When the loss of one Cl atom from adsorbed RhCl(CO)$_2$ to the Rh(111) surface, leaving Rh(CO)$_2$* and Cl*, at a NH precoverage of 4.0 per nm² (supercell area of 1.01 nm²) is calculated with harmonic transition-state theory on rev-vdW-DF2 (remark: this method missed its lab check on clean surfaces' barriers; may be too fast, as any rise to the separated fragments isn't counted), the log10 of the forward rate constant in s⁻¹ (200 °C) is 7.2, the log10 of the forward rate constant in s⁻¹ (300 °C) is 8.3, the log10 of the forward rate constant in s⁻¹ (400 °C) is 9.1 and the log10 of the reaction probability per collision from the gas (300 °C, if the layer doesn't block it) is 0.0. When the surface step MoF* + H* → Mo* + HF* on the Mo(321) surface is calculated with harmonic transition-state theory on optB88-vdW//rev-vdW-DF2 (remark: the same calculation in rev-vdW-DF2 missed its lab check on barriers), the log10 of the forward rate constant in s⁻¹ (200 °C, per site at unit coverages) is -10.6, the log10 of the forward rate constant in s⁻¹ (300 °C, per site at unit coverages) is -6.4, the log10 of the forward rate constant in s⁻¹ (400 °C, per site at unit coverages) is -3.5 and the log10 of the backward rate constant in s⁻¹ (300 °C, per site at unit coverages) is 11.0. When the reaction CH2CH2OH* → CH2CHOH* + H* on Ir(111) is calculated with harmonic transition-state theory on r²SCAN+rVV10//rev-vdW-DF2 (remark: the same calculation in rev-vdW-DF2 missed its lab check on barriers), the log10 of the forward rate constant in s⁻¹ (200 °C) is 8.1, the log10 of the forward rate constant in s⁻¹ (300 °C) is 9.1, the log10 of the forward rate constant in s⁻¹ (400 °C) is 9.8 and the log10 of the backward rate constant in s⁻¹ (300 °C, per site at unit coverages) is 5.7. We ran harmonic transition-state theory on r²SCAN+rVV10//rev-vdW-DF2 on SiFN(CH$_3$)$_2$* → SiN(CH$_3$)$_2$* + F* on the Si-terminated NbSi$_2$(10$\bar{1}$2) surface (remark: the same calculation in rev-vdW-DF2 missed its lab check on barriers) and found that its log10 of the forward rate constant in s⁻¹ (200 °C) is 3.0, its log10 of the forward rate constant in s⁻¹ (300 °C) is 4.9, its log10 of the forward rate constant in s⁻¹ (400 °C) is 6.3 and its log10 of the backward rate constant in s⁻¹ (300 °C, per site at unit coverages) is 3.8. We ran harmonic transition-state theory on optB88-vdW//rev-vdW-DF2 on the reaction SiH2OC(CH3)(CHC(CH3)(O))* → acac* + SiH2* on Ni/Si-terminated NiSi(111) (acac: acetylacetonate) (remark: the same calculation in rev-vdW-DF2 missed its lab check on barriers; a lower path, on which other bonds change too, may exist) and found that its log10 of the forward rate constant in s⁻¹ (200 °C) is 4.3, its log10 of the forward rate constant in s⁻¹ (300 °C) is 6.0, its log10 of the forward rate constant in s⁻¹ (400 °C) is 7.2 and its log10 of the backward rate constant in s⁻¹ (300 °C, per site at unit coverages) is 3.9. We ran harmonic transition-state theory on RPBE//rev-vdW-DF2 on the reaction Mo(N(CH3)2)4* + H* → Mo(N(CH3)2)3* + HN(CH3)2* on Si-terminated tetragonal MoSi2(112) (remark: the path may rise further; only an estimate, as no saddle converged) and found that its log10 of the forward rate constant in s⁻¹ (200 °C, per site at unit coverages) is -4.0, its log10 of the forward rate constant in s⁻¹ (300 °C, per site at unit coverages) is -1.5, its log10 of the forward rate constant in s⁻¹ (400 °C, per site at unit coverages) is 0.3 and its log10 of the backward rate constant in s⁻¹ (300 °C, per site at unit coverages) is -22.1. When Al(N(CH$_3$)$_2$)2* + Ta(CH$_3$)$_3$Cl$_2$* → Al(N(CH$_3$)$_2$)2Cl* + Ta(CH$_3$)$_3$Cl* on the Al-terminated Al$_3$Ta(110) surface is calculated with harmonic transition-state theory on r²SCAN+rVV10//rev-vdW-DF2 (remark: the same calculation in rev-vdW-DF2 missed its lab check on barriers; an adsorbed state has a lower form, perhaps behind a barrier; the program warned about an electronic state; a lower minimum lies just before the saddle), the log10 of the forward rate constant in s⁻¹ (200 °C, per site at unit coverages) is 13.0, the log10 of the forward rate constant in s⁻¹ (300 °C, per site at unit coverages) is 13.1 and the log10 of the forward rate constant in s⁻¹ (400 °C, per site at unit coverages) is 13.1. When SiN(CH$_3$)$_2$_ad → N(CH$_3$)$_2$_ad + Si_ad on Si-terminated CoSi$_2$ (111) is calculated with harmonic transition-state theory on r²SCAN+rVV10//rev-vdW-DF2 (remark: the same calculation in rev-vdW-DF2 missed its lab check on barriers; the saddle has no imaginary mode on a rigid slab), the log10 of the forward rate constant in s⁻¹ (200 °C) is 5.6, the log10 of the forward rate constant in s⁻¹ (300 °C) is 6.8, the log10 of the forward rate constant in s⁻¹ (400 °C) is 7.7 and the log10 of the backward rate constant in s⁻¹ (300 °C, per site at unit coverages) is 9.2. We ran harmonic transition-state theory on optB88-vdW//rev-vdW-DF2 on the reaction AlH(CH3)2I* + ScI2* → Al(CH3)2I* + ScHI2* on Al/Sc-terminated Al3Sc(111) (remark: the same calculation in rev-vdW-DF2 missed its lab check on barriers; the barrier may be too low, as DFT didn't follow the whole path; a lower minimum lies just before the saddle) and found that its log10 of the forward rate constant in s⁻¹ (200 °C, per site at unit coverages) is 13.0, its log10 of the forward rate constant in s⁻¹ (300 °C, per site at unit coverages) is 13.1 and its log10 of the forward rate constant in s⁻¹ (400 °C, per site at unit coverages) is 13.1. When RuF(ads) → Ru(ads) + F(ads) on O-covered Ru(0001) (11.8 O atoms/nm²) (supercell area of 1.02 nm²) is calculated with harmonic transition-state theory on optB88-vdW//rev-vdW-DF2 (remark: the same calculation in rev-vdW-DF2 missed its lab check on clean surfaces' barriers), the log10 of the forward rate constant in s⁻¹ (200 °C) is 1.1, the log10 of the forward rate constant in s⁻¹ (300 °C) is 3.2 and the log10 of the forward rate constant in s⁻¹ (400 °C) is 4.7. We ran harmonic transition-state theory on r²SCAN+rVV10//rev-vdW-DF2 on Si$_3$H$_8$(a) + F(a) → SiH$_3$SiH$_2$SiH$_2$(a) + HF(a) on Mo$_3$Si(110) (Si-terminated) (remark: the same calculation in rev-vdW-DF2 missed its lab check on barriers) and found that its log10 of the forward rate constant in s⁻¹ (200 °C, per site at unit coverages) is -4.8, its log10 of the forward rate constant in s⁻¹ (300 °C, per site at unit coverages) is -1.6 and its log10 of the forward rate constant in s⁻¹ (400 °C, per site at unit coverages) is 0.6. We ran harmonic transition-state theory on r²SCAN+rVV10//rev-vdW-DF2 on the reaction cyclo[CCCH2CCCHCHCH]* → CH2CCCHCHCHCC* on Al/Ir-terminated IrAl(110) (remark: the same calculation in rev-vdW-DF2 missed its lab check on barriers; the barrier may be too low, as DFT didn't follow the whole path) and found that its log10 of the forward rate constant in s⁻¹ (200 °C) is 1.9, its log10 of the forward rate constant in s⁻¹ (300 °C) is 4.0, its log10 of the forward rate constant in s⁻¹ (400 °C) is 5.4 and its log10 of the backward rate constant in s⁻¹ (300 °C) is 3.3. We ran harmonic transition-state theory on RPBE//rev-vdW-DF2 on the surface step Ti(NH)F* + H* → Ti(NH)* + HF* on the N/Ti-terminated (100) face of TiN (remark: freeing the products takes more than this barrier; a reactant or product has no intact minimum) and found that its log10 of the forward rate constant in s⁻¹ (200 °C, per site at unit coverages) is -10.5, its log10 of the forward rate constant in s⁻¹ (300 °C, per site at unit coverages) is -6.3 and its log10 of the forward rate constant in s⁻¹ (400 °C, per site at unit coverages) is -3.4. When the fragmentation of surface-bound SiCl into adsorbed Cl and Si atoms on the Ni-terminated (100) facet of δ-Ni$_2$Si (Miller indices for b < a < c) is calculated with harmonic transition-state theory on rev-vdW-DF2 (remark: this method missed its lab check on barriers; the saddle is mainly another motion than the bond's breaking), the log10 of the forward rate constant in s⁻¹ (200 °C) is 8.9, the log10 of the forward rate constant in s⁻¹ (300 °C) is 9.5 and the log10 of the forward rate constant in s⁻¹ (400 °C) is 9.9. We ran harmonic transition-state theory on optB88-vdW//rev-vdW-DF2 on COOH* → CO$_2$* + H* on Cu(111) (remark: the same calculation in rev-vdW-DF2 missed its lab check on barriers) and found that its log10 of the forward rate constant in s⁻¹ (200 °C) is 2.0, its log10 of the forward rate constant in s⁻¹ (300 °C) is 4.0, its log10 of the forward rate constant in s⁻¹ (400 °C) is 5.5 and its log10 of the backward rate constant in s⁻¹ (300 °C, per site at unit coverages) is -3.3. We ran harmonic transition-state theory on optB88-vdW//rev-vdW-DF2 on the reaction MoO(HCl)(NH2)Cl2* → MoO(NH2)Cl2* + HCl* on Mo/N-terminated β-Mo2N(001) (remark: the same calculation in rev-vdW-DF2 missed its lab check on barriers; the saddle is mainly another motion than the bond's breaking) and found that its log10 of the forward rate constant in s⁻¹ (200 °C) is 6.8, its log10 of the forward rate constant in s⁻¹ (300 °C) is 8.1, its log10 of the forward rate constant in s⁻¹ (400 °C) is 9.1 and its log10 of the backward rate constant in s⁻¹ (300 °C, per site at unit coverages) is 7.0. We ran harmonic transition-state theory on rev-vdW-DF2 on the bond-breaking step that turns adsorbed CH$_3$NCH$_2$CH$_2$N into adsorbed CH$_2$NCH$_2$CH$_2$N plus hydrogen adatom on Al/Ni-terminated NiAl(110) (remark: this method missed its lab check on barriers) and found that its log10 of the forward rate constant in s⁻¹ (200 °C) is 3.0, its log10 of the forward rate constant in s⁻¹ (300 °C) is 4.9, its log10 of the forward rate constant in s⁻¹ (400 °C) is 6.2 and its log10 of the backward rate constant in s⁻¹ (300 °C, per site at unit coverages) is 6.5. When the reaction CoCp(CO)2* → Co(cyclo[CCHCHCHCH])(CO)2* + H* on Al/Co-terminated CoAl(110) is calculated with harmonic transition-state theory on RPBE//rev-vdW-DF2 (remark: the program warned about an electronic state; it probably has a faster way to split), the log10 of the forward rate constant in s⁻¹ (200 °C) is 8.3, the log10 of the forward rate constant in s⁻¹ (300 °C) is 9.1 and the log10 of the forward rate constant in s⁻¹ (400 °C) is 9.6. When the elementary step CH$_3$C(CH$_3$)N* + * → CH$_3$C(CH$_2$)N* + H* on θ-CuAl$_2$(001) with Al termination is calculated with harmonic transition-state theory on rev-vdW-DF2 (remark: this method missed its lab check on barriers), the log10 of the forward rate constant in s⁻¹ (200 °C) is 4.6, the log10 of the forward rate constant in s⁻¹ (300 °C) is 6.2, the log10 of the forward rate constant in s⁻¹ (400 °C) is 7.3 and the log10 of the backward rate constant in s⁻¹ (300 °C, per site at unit coverages) is 6.6.